{"compound": "TaIrCu4", "space_group": "No. 216", "method": "mBEEF", "density of electronic states g(E) within roughly 0.4 eV on either side of the Fermi level [states/eV per atom]": 0.332}
{"compound": "In5AlN3As3", "space_group": "No. 8", "system": "Si_As center (site 2 of 3), on 1 of 9 sublattice sites", "method": "LDA", "density of electronic states g(E) within roughly 0.4 eV on either side of the Fermi level [states/eV per atom]": 0.105}
{"compound": "Li3BaNb4O12", "space_group": "No. 204", "system": "neutral V_Nb center, simulation box of 40 atoms", "method": "PBEsol", "density of electronic states g(E) within roughly 0.4 eV on either side of the Fermi level [states/eV per atom]": 0.734}
{"compound": "Ba5Ga5Si", "space_group": "P-6m2", "system": "neutral Si interstitial, 33-atom cell", "method": "PBEsol", "density of electronic states g(E) within roughly 0.4 eV on either side of the Fermi level [states/eV per atom]": 0.461}
{"compound": "gold difluoride", "space_group": "No. 64", "method": "optB88-vdW", "remark": "doubtful: the cell isn't fully relaxed", "density of electronic states g(E) within roughly 0.4 eV on either side of the Fermi level [states/eV per atom]": 0.457}
{"compound": "ZnGa5O8", "space_group": "No. 119", "system": "neutral V_O center (next to 3 Ga and 1 Zn), simulation box of 28 atoms", "method": "PBEsol", "density of electronic states g(E) within roughly 0.4 eV on either side of the Fermi level [states/eV per atom]": 0.106}
{"compound": "YPd6Ga4", "space_group": "No. 187", "system": "Cd_Ga center (9-fold site), on 1 of 12 sublattice sites", "method": "r2SCAN+SOC", "density of electronic states g(E) within roughly 0.4 eV on either side of the Fermi level [states/eV per atom]": 0.383}
{"compound": "δ′-dititanium nitride", "space_group": "No. 141", "system": "Nb_Ti center, 2.78% Nb substitution", "method": "MS1", "density of electronic states g(E) within roughly 0.4 eV on either side of the Fermi level [states/eV per atom]": 0.454}